DFT results

At the HISS level, Cl occupying the oxygen site in amorphous 3:1:1 In-Ga-Zn oxide (O site originally coordinated by four In atoms at 2.10, 2.18, 2.23 and 2.40 Å) (remark: a learned potential made the glass; not checked against measurements; one site in one model; includes a lasting rearrangement of the glass) shows a Fermi level, counted upwards from the conduction band minimum, at which the ion takes two electrons and parts into a neutral O vacancy and a distant ion (charge +1) of 1.17 eV.

At the r2SCAN meta-GGA level, an In atom (with a share of the trapped electrons; neighbours O at 2.07, 2.17, 2.21 and 2.23 Å; nearest metal Zn at 3.04 Å; 1.83 Å from the defect) at an O vacancy with one H 3.8 Å away (charge -1; as H on metal; the missing O was bonded to 1 Ga and 2 Zn; the metals nearest to the vacant site are In at 1.6 Å, In at 1.8 Å, Zn at 1.9 Å, Zn at 3.5 Å and In at 3.6 Å) in non-crystalline In–Ga–Zn oxide with [In]:[Ga]:[Zn] = 5:1:3 (remark: a learned potential made the glass; it may ionize in a larger cell; metals trap two of the electrons, and in HSE06 such forms are almost never as stable as charge +1) shows a gain of s electrons in the atom's sphere (relative to the same atom without the defect) of 0.05.

At the rev-vdW-DF2//r2SCAN+rVV10 level, the etch step *GaBr2 + Br2(g) → *GaBr2-Br + Br (on 1 As), where Br is shared with In (Br2 splitting its Br-Br bond; once the site has reacted with 2 Br2) on In0.5Ga0.5As (110) surface, no adsorbates (surface unit cell of 1.46 nm²) (remark: not checked against measurements; a barrierless path may exist; a higher saddle may lie on the way; a lower path may exist; the alloy is an ordered stand-in; the reference surface relaxed to a lower form; the saddle covers only a later part of the step) shows an activation barrier (from the start of the path) of 0.66 eV and a transition-state energy (relative to the separated reactants) of -1.95 eV.

According to TASK on r2SCAN+rVV10 geometries, 2H-MoTe2 (P63/mmc) with Nb on 2% of the Mo sites (2.6×10²⁰ cm⁻³) (bulk layered crystal, periodic array of neutral dopants, at the undoped r2SCAN+rVV10 lattice, no spin-orbit coupling) (remark: not checked against measurements) has a dopant scattering potential for holes (rms matrix element times cell volume, between states 1.08 Å⁻¹ apart and 0.10 eV from the band edge) of 27 eV Å³.

According to optB88-vdW//rev-vdW-DF2, the reaction 28/5 CuAl(s) + [CuCl]4(g) → 16/15 Cu9Al4(s) + 4/3 AlCl3(s) (remark: this method missed its lab check, putting depositions too far uphill) has an electronic reaction energy of -6.84 eV, a reaction free energy with each gas at 1 bar (200 °C) of -5.56 eV, a reaction free energy with each gas at 1 bar (300 °C) of -5.31 eV and a reaction free energy with each gas at 1 bar (400 °C) of -5.07 eV.

According to HSE06 hybrid DFT, Te on O's site in bixbyite In2O3 in Ia-3 (net spin 0 μB at charge +6 and 1 μB at charge +5, in a metastable form at charge +6) (remark: it has rearranged away from the named sites; a lower state was found; one charge is never the lowest (negative U); an unsure charge correction) has a transition level above valence band (+6/+5) of 1.37 eV and a transition level below conduction band (+6/+5) of 1.23 eV.

According to optB86b-vdW on r2SCAN geometries, Sn diffusion via vacancies in molybdenum phosphide (MoP) in P-6m2, hexagonal (substituting for Mo, as a complex with a vacant Mo site) (remark: not checked against measurements; a structure wasn't relaxed in its final electronic state) has a solute-vacancy binding energy (positive if they attract) of 0.50 eV.

According to rev-vdW-DF2, cyclo[C(CH3)(Si)CHCHCHCH] adsorbed on Si-terminated HfSi(210) (axes b < c < a) (remark: this method missed its lab check; some starts fell apart, so it may be short-lived) has a formation energy (against CH4(g), SiH4(g) and H2(g)) of 5.70 eV.

At the r2SCAN on r2SCAN+rVV10 geometries level, an unsupported (-111) nanosheet comprising 6 cationic layers of m-Hf0.5Zr0.5O2 (P21/c) (Hf and Zr in alternate planes, bare, doped with 1 Y for Hf and 1 interstitial H per 44 Å² cell, dopants in the second cation layer) (remark: the same calculation in r2SCAN+rVV10 missed its lab check) shows a segregation energy from the film's middle (negative if favorable) of 0.019 eV per Y.

According to ωB97M-V/SMD//B3LYP-D4, the transition state in the aqueous cleavage of the Ge-Si bond of Ge(OH)-Si at a corner of a ten-atom cage cut from silicon and capped with H, as on a (111) face, with Si elsewhere (a cluster model of SiGe) by HF2⁻ (3 further explicit waters, etchant at 1 mol/L, direct path with no adduct; at this point: Ge-F forms, Ge-Si breaks and 2 H transfers) has an intrinsic atomic orbital charge on the central Ge of 0.89 e, an intrinsic atomic orbital charge on the leaving Si of -0.20 e and a Ge-F Wiberg bond order (forming bond) of 0.60.

At the rev-vdW-DF2 level, SiH2Cl2 adsorbed on Si-terminated tetragonal WSi2(112) precovered with 14.5 Si per nm² (1.24 nm² cell) (remark: the surface itself rearranges; the layer rearranges into a lower form than its reference; an adsorbed state may be short-lived; the search may have missed a lower arrangement of the layer) shows a longest Cl-Si bond length within the adsorbate of 2.06 Å and a longest Si-H bond length within the adsorbate of 1.49 Å.

At the r2SCAN meta-GGA level, the B_Mg-B_Mg associate in magnesium oxide (MgO) in Fm-3m, cubic (charge +2, Ci symmetry, local vibrational mode: the 7th highest of 8, shared by the defect's B and B) (remark: its lab check passed, but had no case like this) shows an isotope shift of the harmonic wavenumber (¹⁰B in place of ¹¹B at both of the defect's B) of 21.9 cm-1.